CrB-type NbB, dilute Zn dopant
functional: r²SCAN
heat of solution of zinc on the niobium sublattice: 2.28 eV
solution energy of Zn on the Nb site at saturation: 2.28 eV
misfit volume of substitutional zinc on the niobium sublattice: -1.8 Å³
Zn_Nb–vacancy binding energy: 0.62 eV

δ′-NbN, dilute Zn dopant
functional: r²SCAN
heat of solution of zinc on the niobium sublattice: 1.83 eV
solution energy of Zn on the Nb site at saturation: 1.83 eV
misfit volume of substitutional zinc on the niobium sublattice: -0.9 Å³
Zn_Nb–vacancy binding energy: 0.39 eV